DFT results

- SnMgO2 in #156: vdW-DF-cx heat of formation -1.81 eV/atom
- TiBaF6 in #10: revPBE (remark: doubtful: it includes the strain energy of another functional's geometry) heat of formation -3.02 eV/atom